DFT results

At the r2SCAN-D4/SMD//B3LYP-D4 with no outer waters and a literature proton hydration energy level, [Ru(NH₃)₅(H₂O)]3+ = [Ru(NH₃)₅(OH)]2+ + H+ (aqueous) (remark: the same calculation in ωB97M-V/SMD missed its lab check; the method's mean absolute error on like measurements is 4.0 log units) shows a −log₁₀ Ka (T = 25 °C) of -1.3.
According to r2SCAN-D4/SMD//B3LYP-D4 with 12 explicit outer waters, the acid dissociation [Al(C₂H₅NO₂)(OH)(H₂O)₄]²⁺ ⇌ [Al(C₂H₄NO₂)(OH)(H₂O)₃]⁺ + H₂O + H⁺ in water (ligand, in any protonation state: glycinate) (remark: the same calculation in ωB97M-V/SMD missed its lab check; the method's mean absolute error on like measurements is 2.6 log units) has a −log₁₀ Ka (T = 25 °C) of 1.5.
According to PBE0-D3(BJ)/SMD//B3LYP-D4 with 12 explicit outer waters, the dissociation of aqueous [Co(H₂PO₄)(H₂O)₅]²⁺ into [Co(HPO₄)(H₂O)₅]⁺ and H⁺ (ligand, in any protonation state: phosphate) (remark: the same calculation in ωB97M-V/SMD missed its lab check; the method's mean absolute error on like measurements is 2.2 log units; a structure keeps a stray imaginary mode) has a −log₁₀ Ka (T = 25 °C) of -1.3.
According to r2SCAN-D4/SMD//B3LYP-D4 with no outer waters and a literature proton hydration energy, the solution-phase equilibrium [CaF(H₂O)₇]⁺ ⇄ [CaF(OH)(H₂O)₆] + H⁺ (solvent: water) (remark: the same calculation in ωB97M-V/SMD missed its lab check; the method's mean absolute error on like measurements is 4.0 log units) has a −log₁₀ Ka (T = 25 °C) of 16.2.
At the ωB97M-V/SMD//B3LYP-D4 with 12 explicit outer waters level, the acid dissociation C₄H₈NO₄⁺ ⇌ C₄H₇NO₄ + H⁺ in water (ligand, in any protonation state: iminodiacetate) (remark: the method's mean absolute error on like measurements is 1.1 log units) shows a −log₁₀ Ka (T = 25 °C) of 0.9 and a ΔG° of reaction at 25 °C of 5.3 kJ mol⁻¹.
At the DLPNO-CCSD(T)/CBS//B3LYP-D4 plus ωB97M-V/SMD solvation with no outer waters and a literature proton hydration energy level, H⁺ dissociation from aqueous [AsO₂(OH)₂]⁻ to form [AsO₃(OH)]²⁻ (remark: the same calculation in ωB97M-V/SMD missed its lab check; the method's mean absolute error on like measurements is 4.4 log units) shows a −log₁₀ Ka (T = 25 °C) of 14.5.
At the ωB97M-V/SMD//B3LYP-D4 with 12 explicit outer waters level, the aqueous equilibrium C3H7NO3 ⇌ C3H6NO3⁻ + H⁺ (ligand, in any protonation state: L-serinate) (remark: the method's mean absolute error on like measurements is 1.1 log units) shows a −log₁₀ Ka (T = 25 °C) of 8.9 and a ΔG° of reaction at 25 °C of 50.9 kJ mol⁻¹.
At the ωB97M-V/C-PCM//B3LYP-D4 with no outer waters and a literature proton hydration energy level, the aqueous equilibrium [Co(C3H3O4)(H2O)5]⁺ ⇌ [Co(C3H2O4)(H2O)4] + H2O + H⁺ (ligand, in any protonation state: malonate) (remark: the same calculation in ωB97M-V/SMD missed its lab check) shows a −log₁₀ Ka (T = 25 °C) of 3.0.